Calculated properties

| formula | symmetry | method | vL (polycrystal) [km/s] | shear-wave speed in the polycrystal [km/s] | ΘD (elastic) [K] |
|---|---|---|---|---|---|
| Cs3Na2Mn2F9 | I4/mmm | r2SCAN+U, from the elastic constants | 4.21 | 2.21 | 286 |
| AlSi3C3N | P3m1, #156 | r2SCAN, from the elastic constants | 11.90 | 7.40 | 1109 |